DFT results

vdW-DF-cx gives a sheet of Pt$_{4}$Tl$_{2}$Bi$_{3}$Cl$_{3}$ (remark: doubtful) an EA of 3.8 eV.
rVV10 predicts that a sheet of Bi2Al2As3Cl3 (remark: doubtful) has an EA of 4.5 eV.